| Crystal | Space group | Theory | Formation energy [eV per atom] |
|---|---|---|---|
| Hf₄GaGe | P4/mcc, tetragonal | DFT-r2SCAN | -0.60 |
| Mg₂CoIr₅B₂ | P4/mbm, tetragonal | DFT-r2SCAN | -0.43 |
| Mg₃Mn₂O₇ | Cmc2₁, orthorhombic | r2SCAN+U | -2.44 |
| Ca₃MgO | Pm3̄m, cubic | DFT-r2SCAN | -1.24 |